Simulation summary

We ran B3LYP-D4/C-PCM on the third intermediate in the aqueous cleavage of the Si-O bond of Si(OSi(OH)3)F2-OSi(OH)3 (a cluster model of SiO2) by F⁻ (3 further explicit waters, etchant at 1 mol/L, associative path; at this point: adduct) and found that its Si-O distance (bond to the leaving group) is 1.819 Å.

When the transition state in the aqueous cleavage of the Si-O bond of Si(CH3)3-OSiH3 (a cluster model of a low-k organosilicate) by HF with HCl (3 further explicit waters, etchant at 1 mol/L, its parts already together, direct path with no adduct; at this point: Si-F forms, Si-O breaks and 3 H transfers) is calculated with B3LYP-D4/C-PCM, the Si-O distance (bond to the leaving group) is 1.902 Å, the magnitude of the imaginary frequency is 253 cm-1, the Si-F distance (forming bond) is 2.206 Å and the angle between the forming bond and the bond to the leaving group is 179 degrees.

We ran B3LYP-D4/C-PCM on aqueous-phase Si(OSiH3)(OH)F-OSiH3 (prior to attack on the bond marked by the dash) and found that its Si-O distance (bond to the leaving group) is 1.603 Å.

We ran B3LYP-D4/C-PCM on TS3 for Si–O bond cleavage in SiF3-OSi(OH)F2 (SiO2 cluster model) by aqueous OH⁻ (3 further explicit waters, etchant at 1 mol/L, associative path; at this point: Si-O forms) and found that its Si-O distance (bond to the leaving group) is 1.720 Å, its magnitude of the imaginary frequency is 77 cm-1, its Si-O distance (forming bond) is 2.836 Å and its angle between the forming bond and the bond to the leaving group is 88 degrees.

We ran B3LYP-D4/C-PCM on the Si(OH)3-OSiH3 cluster model of SiO2 at the second transition state of Si–O bond hydrolysis by liquid water (2 further explicit waters, in pure water, associative path; at this point: Si-O breaks and 3 H transfers) and found that its Si-O distance (bond to the leaving group) is 1.810 Å and its magnitude of the imaginary frequency is 588 cm-1.

When the first TS of the aqueous Si(OSiH3)(OH)2-OSiH3 + HF reaction (Si-O bond breaking, cluster model of SiO2) (2 further explicit waters, etchant at 1 mol/L, associative path; at this point: Si-F forms and 2 H transfers) is calculated with B3LYP-D4/C-PCM, the Si-O distance (bond to the leaving group) is 1.643 Å, the magnitude of the imaginary frequency is 179 cm-1, the Si-F distance (forming bond) is 2.108 Å and the angle between the forming bond and the bond to the leaving group is 83 degrees.

We ran B3LYP-D4/C-PCM on the fourth transition state in the aqueous cleavage of the Si-O bond of SiF3-OB(OH)3⁻ (a cluster model of borosilicate glass) by water (helped by H3PO4) (3 further explicit waters, etchant at 1 mol/L, associative path; at this point: Si-O forms) and found that its Si-O distance (bond to the leaving group) is 1.807 Å, its magnitude of the imaginary frequency is 72 cm-1, its Si-O distance (forming bond) is 2.976 Å and its angle between the forming bond and the bond to the leaving group is 82 degrees.

We ran B3LYP-D4/C-PCM on the intermediate in the aqueous cleavage of the Si-O bond of Si(OH)3-OSiH3 (a cluster model of SiO2) by HO2⁻ (keeping its O-O bond) (3 further explicit waters, etchant at 1 mol/L, associative path; at this point: adduct) and found that its Si-O distance (bond to the leaving group) is 1.732 Å.

We ran B3LYP-D4/C-PCM on the first transition state in the aqueous cleavage of the Si-O bond of Si(OH)2(O⁻)-OSiH3 (a cluster model of SiO2 in an alkali) by H3PO4 (3 further explicit waters, etchant at 1 mol/L, associative path; at this point: Si-O forms) and found that its Si-O distance (bond to the leaving group) is 1.685 Å, its magnitude of the imaginary frequency is 118 cm-1, its Si-O distance (forming bond) is 2.202 Å and its angle between the forming bond and the bond to the leaving group is 175 degrees.

When transition state 2 for aqueous-phase rupture of the Si–O bond by H3PO4 plus H3O⁺ in a Si(OH)3-OSiH3 cluster representing SiO2 (3 further explicit waters, etchant at 1 mol/L, its parts already together, associative path; at this point: H transfer) is calculated with B3LYP-D4/C-PCM, the Si-O distance (bond to the leaving group) is 1.799 Å and the magnitude of the imaginary frequency is 452 cm-1.

When the first intermediate in the aqueous cleavage of the Si-O bond of Si(NHSiH3)(OSiH3)(OH)-OSiH3 (a cluster model of silicon oxynitride) by HF2⁻ (3 further explicit waters, etchant at 1 mol/L, associative path; at this point: adduct) is calculated with B3LYP-D4/C-PCM, the Si-O distance (bond to the leaving group) is 1.790 Å, the Si-F distance (new bond) is 1.736 Å and the angle between the new bond and the bond to the leaving group is 179 degrees.

We ran B3LYP-D4/C-PCM on the third intermediate in the aqueous cleavage of the Si-O bond of Si(OH)F2-OSiH3 (a cluster model of SiO2) by HF2⁻ (2 further explicit waters, etchant at 1 mol/L, associative path; at this point: adduct) and found that its Si-O distance (bond to the leaving group) is 1.970 Å.